r2SCAN gives boron on the hafnium site in hafnon (HfSiO4) a d_min(B–O), q = +3 of 1.38 angstrom, a B dopant offset from the lattice site at q = +3 of 1.43 angstrom, a d_min(B–O), q = +2 of 1.38 angstrom, a B dopant offset from the lattice site at q = +2 of 1.45 angstrom, a d_min(B–O), q = 0 of 1.38 angstrom and a B dopant offset from the lattice site at q = 0 of 1.42 angstrom.

HSE06 predicts that boron on the fluorine site in rhombohedral YOF [R-3m, #166] has a d_min(B–O), q = +4 of 1.38 angstrom, a B dopant offset from the lattice site at q = +4 of 1.52 angstrom, a d_min(B–O), q = +2 of 1.41 angstrom, a B dopant offset from the lattice site at q = +2 of 0.89 angstrom, a d_min(B–O), q = +1 of 1.35 angstrom and a B dopant offset from the lattice site at q = +1 of 0.92 angstrom.

HSE06 gives boron in an interstitial position in monoclinic Ga2O3 (remark: this charge state isn't settled) a d_min(B–O), q = +3 of 1.47 angstrom and a d_min(B–O), q = +1 of 1.34 angstrom.

r2SCAN gives boron on the yttrium site in cubic Y2O3 [Ia-3, #206] (on the 8a site with 6 O neighbours at a mean 2.28 Å) a d_min(B–O), q = +4 of 1.41 angstrom, a B dopant offset from the lattice site at q = +4 of 1.15 angstrom, a d_min(B–O), q = +1 of 1.39 angstrom, a B dopant offset from the lattice site at q = +1 of 1.22 angstrom, a d_min(B–O), q = 0 of 1.39 angstrom and a B dopant offset from the lattice site at q = 0 of 1.22 angstrom.

r2SCAN predicts that interstitial B in MgAl2O4 spinel [Fd-3m] has a d_min(B–O), q = +3 of 1.37 angstrom, a d_min(B–O), q = +1 of 1.22 angstrom and a d_min(B–O), q = -2 of 1.47 angstrom.

HSE06 predicts that B on Y's site in YAG (Y3Al5O12) [Ia-3d] has a d_min(B–O), q = +3 of 1.49 angstrom, a B dopant offset from the lattice site at q = +3 of 1.05 angstrom, a d_min(B–O), q = +1 of 1.38 angstrom, a B dopant offset from the lattice site at q = +1 of 1.56 angstrom, a d_min(B–O), q = 0 of 1.38 angstrom and a B dopant offset from the lattice site at q = 0 of 1.55 angstrom.

DD-RSH-CAM gives boron in an interstitial position in HfO2 [Pca21, #29] a d_min(B–O), q = +3 of 1.43 angstrom, a d_min(B–O), q = +1 of 1.43 angstrom and a d_min(B–O), q = -1 of 1.48 angstrom.

HSE06 predicts that boron on the titanium site in anatase (TiO2) (remark: this charge state isn't settled) has a d_min(B–O), q = +3 of 1.41 angstrom, a B dopant offset from the lattice site at q = +3 of 0.97 angstrom, a d_min(B–O), q = +2 of 1.39 angstrom, a B dopant offset from the lattice site at q = +2 of 1.05 angstrom, a d_min(B–O), q = -1 of 1.37 angstrom and a B dopant offset from the lattice site at q = -1 of 1.13 angstrom.

DD-RSH-CAM predicts that boron on the oxygen site in monoclinic ZrO2 [P21/c, #14] (on the 4e site with 3 Zr + 1 O neighbours at a mean 2.21 Å) has a d_min(B–O), q = +5 of 1.35 angstrom, a B dopant offset from the lattice site at q = +5 of 2.53 angstrom, a d_min(B–O), q = +3 of 1.47 angstrom, a B dopant offset from the lattice site at q = +3 of 1.36 angstrom, a d_min(B–O), q = +1 of 1.50 angstrom and a B dopant offset from the lattice site at q = +1 of 1.46 angstrom.

r2SCAN gives boron on the oxygen site in α-quartz SiO2 (remark: this charge state isn't settled) a d_min(B–O), q = +3 of 1.47 angstrom, a B dopant offset from the lattice site at q = +3 of 3.27 angstrom, a d_min(B–O), q = +1 of 1.35 angstrom, a B dopant offset from the lattice site at q = +1 of 0.67 angstrom, a d_min(B–Si), q = 0 of 1.92 angstrom and a B dopant offset from the lattice site at q = 0 of 0.33 angstrom.

HSE06 predicts that boron on the hafnium site in HfZrO4 [Cmmm, #65] (remark: this charge state isn't settled) has a d_min(B–O), q = +3 of 1.41 angstrom, a B dopant offset from the lattice site at q = +3 of 0.98 angstrom, a d_min(B–O), q = +2 of 1.44 angstrom, a B dopant offset from the lattice site at q = +2 of 0.88 angstrom, a d_min(B–O), q = -1 of 1.40 angstrom and a B dopant offset from the lattice site at q = -1 of 1.18 angstrom.

HSE06 gives boron on the aluminum site in α-Al2O3 [R-3c, #167] a d_min(B–O), q = +3 of 1.44 angstrom, a B dopant offset from the lattice site at q = +3 of 0.74 angstrom, a d_min(B–O), q = +2 of 1.46 angstrom, a B dopant offset from the lattice site at q = +2 of 0.60 angstrom, a d_min(B–O), q = +1 of 1.41 angstrom and a B dopant offset from the lattice site at q = +1 of 0.81 angstrom.

HSE06 predicts that B on Li's site in ferroelectric LiNbO3 [R3c] has a d_min(B–O), q = +2 of 1.41 angstrom, a B dopant offset from the lattice site at q = +2 of 0.70 angstrom, a d_min(B–O), q = +1 of 1.39 angstrom and a B dopant offset from the lattice site at q = +1 of 0.67 angstrom.

r2SCAN gives B on O's site in rutile GeO2 [P42/mnm] a d_min(B–O), q = +2 of 1.45 angstrom, a B dopant offset from the lattice site at q = +2 of 1.96 angstrom, a d_min(B–O), q = +1 of 1.46 angstrom and a B dopant offset from the lattice site at q = +1 of 2.00 angstrom.